{"formula": "GeSi7C8", "sg": "R3m, #160", "xc": "PET-OMat-S+D3(BJ) (machine-learned potential)", "shear modulus (Hill average) [GPa]": 182.2, "Young's modulus (Hill average) [GPa]": 426.6, "elastic constant C11 [GPa]": 482.0, "elastic constant C12 [GPa]": 108.8, "elastic constant C13 [GPa]": 56.32, "elastic constant C33 [GPa]": 534.4}
{"formula": "LuSc2InN4", "sg": "Pmmm, #47", "xc": "PET-OMat-S (machine-learned potential)", "shear modulus (Hill average) [GPa]": 117.8, "Young's modulus (Hill average) [GPa]": 290.4, "Poisson's ratio (Hill average)": 0.233, "longitudinal speed of sound in a polycrystal [km/s]": 6.814, "transverse speed of sound in a polycrystal [km/s]": 4.019, "elastic Debye temperature [K]": 572.7}
{"formula": "strontium thioaluminate", "sg": "I422, #97", "xc": "MACE-MPA-0+D3(BJ) (machine-learned potential)", "shear modulus (Hill average) [GPa]": 27.13, "Young's modulus (Hill average) [GPa]": 67.64, "elastic constant C11 [GPa]": 64.79, "elastic constant C12 [GPa]": 32.29, "elastic constant C13 [GPa]": 24.69, "elastic constant C33 [GPa]": 115.5}
{"formula": "DySc4", "sg": "I4/mmm", "xc": "MACE-MPA-0 (machine-learned potential)", "shear modulus (Hill average) [GPa]": 25.87, "Young's modulus (Hill average) [GPa]": 65.94, "elastic constant C11 [GPa]": 87.64, "elastic constant C12 [GPa]": 16.93, "elastic constant C13 [GPa]": 41.25, "elastic constant C33 [GPa]": 63.90}
{"formula": "Cu3In2", "sg": "C2/m", "xc": "PET-OMAD-S (machine-learned potential)", "remark": "doubtful: it relaxed to a cell whose proportions differ from the given one's by over 8%", "shear modulus (Hill average) [GPa]": 17.53, "Young's modulus (Hill average) [GPa]": 48.97, "Poisson's ratio (Hill average)": 0.397, "longitudinal speed of sound in a polycrystal [km/s]": 3.450, "transverse speed of sound in a polycrystal [km/s]": 1.428, "elastic Debye temperature [K]": 190.0}
{"formula": "GeSi9", "sg": "R3m, #160", "xc": "PET-MAD-S 1.6 (machine-learned potential)", "shear modulus (Hill average) [GPa]": 54.59, "Young's modulus (Hill average) [GPa]": 135.0, "elastic constant C11 [GPa]": 166.3, "elastic constant C12 [GPa]": 50.27, "elastic constant C13 [GPa]": 40.30, "elastic constant C33 [GPa]": 175.5}
{"formula": "Sr3Lu4O9", "sg": "R3, #146", "xc": "SevenNet-0 (machine-learned potential)", "shear modulus (Hill average) [GPa]": 53.06, "Young's modulus (Hill average) [GPa]": 138.2, "elastic constant C11 [GPa]": 205.2, "elastic constant C12 [GPa]": 95.21, "elastic constant C13 [GPa]": 57.63, "elastic constant C33 [GPa]": 218.2}
{"formula": "Mg3HgO4", "sg": "Pmmm, #47", "xc": "DFT-PBEsol", "shear modulus (Hill average) [GPa]": 64.80, "Young's modulus (Hill average) [GPa]": 169.9, "Poisson's ratio (Hill average)": 0.311, "longitudinal speed of sound in a polycrystal [km/s]": 6.047, "transverse speed of sound in a polycrystal [km/s]": 3.168, "elastic Debye temperature [K]": 476.5}
{"formula": "Ba3MgSe4", "sg": "Pm-3m, #221", "xc": "PET-OMAD-S (machine-learned potential)", "shear modulus (Hill average) [GPa]": 22.30, "Young's modulus (Hill average) [GPa]": 56.65, "highest zone-centre vibration of the computed cell [cm⁻¹]": 145.3, "Poisson's ratio (Hill average)": 0.270, "longitudinal speed of sound in a polycrystal [km/s]": 3.841, "transverse speed of sound in a polycrystal [km/s]": 2.156}
{"formula": "Nb6AlIn2C3", "sg": "Cm", "xc": "PET-MAD-S 1.6 (machine-learned potential)", "shear modulus (Hill average) [GPa]": 86.86, "Young's modulus (Hill average) [GPa]": 218.3, "highest zone-centre vibration of the computed cell [cm⁻¹]": 602.5, "energy of mixing from Nb2InC and Nb2AlC in the R3m structure [meV/atom]": 4.814, "Poisson's ratio (Hill average)": 0.257, "longitudinal speed of sound in a polycrystal [km/s]": 5.881}
{"formula": "CaClI", "sg": "C2/m, #12", "xc": "PBEsol+D3", "shear modulus (Hill average) [GPa]": 6.48, "Young's modulus (Hill average) [GPa]": 17.44, "Poisson's ratio (Hill average)": 0.346}
{"formula": "Na4Se3S", "sg": "P3m1, #156", "xc": "PET-OMat-S (machine-learned potential)", "shear modulus (Hill average) [GPa]": 11.56, "Young's modulus (Hill average) [GPa]": 29.72, "highest zone-centre vibration of the computed cell [cm⁻¹]": 333.7, "energy of mixing from NaSe and NaS in the P63/mmc structure [meV/atom]": 7.287, "Poisson's ratio (Hill average)": 0.285, "longitudinal speed of sound in a polycrystal [km/s]": 3.597}